First-principles data

[GGA-PBEsol] Al₂NP (R3m, No. 160): cell length a = 3.446 Å, lattice constant c = 17.43 Å, crystallographic density D_x = 2.749 g/cm³, average distance from each atom to its closest neighbor = 2.027 Å, minimum interatomic distance = 1.901 Å
[GGA-PBEsol] HfO₈Si₂Sn (Imm2, No. 44) (remark: doubtful: the cell and its end members may not have kept one structure): SnSiO₄–HfSiO₄ mixing energy (I41md endmembers as reference) = 3.156 meV atom⁻¹
[r²SCAN] magnesium manganese oxide (MgMnO₂) (C2/m, No. 12): computed max. energy gap near E_F = 2.176 eV, computed highest occupied to lowest unoccupied eigenvalue gap = 2.176 eV
[GGA-PBEsol] TiCu (P-6m2), (11-20) surface, 4.1 Å film (remark: doubtful: it includes the strain energy of another functional's geometry): surface energy per unit area = 1.82 J/m^2
[PBE0@PBE] 3C-silicon carbide, (110)-oriented surface, 9.3 Å film, hydrogen-capped: computed E_g = 3.61 eV [measured: bulk SiC (3C, F-43m): band gap = 2.2 eV (298 K)]
[SevenNet-l3i5 (machine-learned potential)] niobium tungsten sulfide (NbWS₄) (Pm, No. 6) (remark: doubtful: it includes the strain energy of another functional's geometry): formation energy per atom = -0.89 eV per atom
[MACE-MPA-0 (machine-learned potential)] MoN (P63/mmc), neutral N vacancy, 32-atom cell, Mo-rich: energy of formation = 0.68 eV
[GGA-PBEsol] ordered Sn₀.₅Si₀.₅O₂ (P4̄2₁m, No. 113), (100)-oriented surface, 4.5 Å film: E_vac − E_VBM = 7.98 eV
[GGA-PBEsol] La3YO6 (P3m1), neutral O vacancy (site 5 of 6), 40-atom cell: average outward displacement of the defect's nearest neighbors = 0.076 Å, greatest distance moved by any host atom = 0.091 Å
[DFT-LDA] potassium scandium oxide (KScO₂) (R3̄m, No. 166), Hf_Sc center, 25% Hf: computed max. energy gap near E_F = 3.580 eV, computed highest occupied to lowest unoccupied eigenvalue gap = 0.000 eV
[SevenNet-l3i5 (machine-learned potential)] tetragonal WSi2 (I4/mmm), (001) surface, 3.9 Å film: surface energy per unit area = 1.20 J/m^2
[DFT-LDA] ordered Al₀.₇₅Ga₀.₂₅As (Cm, No. 8): GaAs–AlAs mixing energy (P63mc endmembers as reference) = 2.065 meV atom⁻¹
[DFT-LDA] fcc Ir (Fm-3m): VRH Poisson's ratio = 0.246, polycrystalline longitudinal sound velocity = 5.478 km s⁻¹, polycrystalline shear wave velocity = 3.178 km s⁻¹, θ_D from the mean sound velocity = 437.1 K [measured: Poisson's ratio = 0.26 (fcc, 298 K, annealed), longitudinal speed of sound = 5.38 km/s (298 K), transverse speed of sound = 3050 m/s (fcc), Debye temperature = 420 K (calorimetric, limit T to 0 K)]
[GGA-PBE] InGa2P2As (Imm2): computed lowest direct band-gap energy E_dir = 0.464 eV
[GGA-PBEsol] Pt-Al compound PtAl (P4/mmm, No. 123), (110)-oriented surface, 11.4 Å film (remark: doubtful: it includes the strain energy of another functional's geometry): surface energy per unit area = 1.11 J/m^2
[r²SCAN] Ag2AlGaAs2I2 (C2) (remark: doubtful: it includes the strain energy of another functional's geometry): formation energy per atom = -0.26 eV per atom